DFT results

Q: What does DFT-r2SCAN give for a Zn atom (bonded to 4 O; 2.48 Å from the defect) at interstitial H (charge -1; as a hydroxyl; nearest metals Zn at 2.4 Å, Zn at 2.5 Å, In at 2.5 Å, Zn at 2.5 Å and In at 2.9 Å) in amorphous oxide with a metal composition of In:Ga:Zn = 5:1:6 (remark: such values missed their lab check; a learned potential made the glass; metals trap two of the electrons, and in HSE06 such forms are almost never as stable as charge +1; includes a lasting rearrangement of the glass)?
A: The nuclear quadrupole coupling constant C_Q of ⁶⁷Zn is -16.7 MHz and the asymmetry ηQ of the quadrupole coupling tensor is 0.89.

Q: What does DFT-r2SCAN give for a Zn atom (bonded to 4 O and 1 H; to 4 O without the defect; 1.88 Å from the defect) at an O vacancy holding one H (charge +1; as H on metal; the missing O was bonded to 2 In and 1 Zn; nearest metals In at 1.8 Å, Zn at 1.9 Å, In at 2.1 Å, In at 3.3 Å and Zn at 3.4 Å) in amorphous In-Ga-Zn oxide (In:Ga:Zn = 3:1:1) (remark: such values missed their lab check; a learned potential made the glass; includes a lasting rearrangement of the glass)?
A: The nuclear quadrupole coupling constant C_Q of ⁶⁷Zn is 27.4 MHz and the asymmetry ηQ of the quadrupole coupling tensor is 0.43.

Q: What does DFT-r2SCAN give for a Zn atom (bonded to 4 O at 1.95 to 2.04 Å) in amorphous GaZnO_x (Ga/Zn = 1/5) (defect-free, quenched sample 1) (remark: such values missed their lab check; a learned potential made the glass)?
A: The nuclear quadrupole coupling constant C_Q of ⁶⁷Zn is 14.8 MHz and the asymmetry ηQ of the quadrupole coupling tensor is 0.41.

Q: What does DFT-r2SCAN give for a Zn atom (bonded to 4 O; to 5 O without the defect; 2.69 Å from the defect) at interstitial H (charge -1; as a hydroxyl; nearest metals Zn at 2.2 Å, Zn at 2.3 Å, In at 2.5 Å, In at 2.6 Å and In at 2.6 Å) in amorphous InZnO_x (In/Zn = 1/3) (remark: such values missed their lab check; a learned potential made the glass; it may ionize in a larger cell; metals trap two of the electrons, and in HSE06 such forms are almost never as stable as charge +1; includes a lasting rearrangement of the glass)?
A: The nuclear quadrupole coupling constant C_Q of ⁶⁷Zn is -10.0 MHz and the asymmetry ηQ of the quadrupole coupling tensor is 0.81.